DFT results

compound	symmetry	theory	remark	net magnetic moment [μB per atom]
Sr$_{16}$Ge$_{7}$VO$_{32}$	No. 1	r2SCANh	the magnetic order is undecided	0.02
Sr$_{2}$NaIO$_{6}$	No. 14	r2SCAN+rVV10	-	0.00
BaLa2ZnO5	Pnma	r²SCAN	-	0.00
Mg$_{8}$ZnN$_{6}$ (magnesium zinc nitride)	No. 193	HSE	-	0.00